Compound	System	Method	Remark	Result
aqueous cleavage of the Si-Cl bond of Si(SiH3)3-Cl (a cluster model of silicon after a halogen's etch) by HO2⁻ (keeping its O-O bond)	explicit solvation by 3 further H2O, 1 mol dm⁻³ etchant, by an associative mechanism	PBE0-D3(BJ)/SMD//B3LYP-D4	this method missed its lab check; the change with temperature is unreliable; rough, as its top isn't a saddle	log10 of the Eyring rate per bond in s⁻¹ (80 °C, 1 mol/L of etchant) 5.4
wet-etch step in which aqueous F⁻ breaks the Ge-Si bond of the SiGe cluster model GeH(SiH3)(OH)-SiH3	1 M etchant, +3 explicit H2O, direct reaction, no adduct formed	ωB97M-V/C-PCM//B3LYP-D4	this method missed its lab check; the change with temperature is unreliable; ωB97M-V's barriers for Ge and SiGe are far above those from measured etch rates	log10 of the Eyring rate per bond in s⁻¹ (80 °C, 1 mol/L of etchant) -8.0
breaking of the Si-O bond in a cluster model of SiO2, Si(OSiH3)3-OH, on reaction with H3PO4 in the aqueous phase	explicit solvation by 3 further H2O, 1 mol dm⁻³ etchant, by an associative mechanism	PBE0-D3(BJ)/SMD//B3LYP-D4	this method missed its lab check; the change with temperature is unreliable	log10 of the Eyring rate per bond in s⁻¹ (80 °C, 1 mol/L of etchant) 1.4; log10 of the Eyring rate per bond in s⁻¹ (160 °C, 1 mol/L of etchant) 1.3
Si–O bond cleavage in the borosilicate glass cluster model Si(OH)3–OB(OH)3⁻ by aqueous HF2⁻	explicit solvation by 3 further H2O, 1 mol dm⁻³ etchant, by an associative mechanism	r2SCAN-D4/SMD//B3LYP-D4	this method missed its lab check; the change with temperature is unreliable; continuum solvation is poor at so high a charge	log10 of the Eyring rate per bond in s⁻¹ (80 °C, 1 mol/L of etchant) 4.4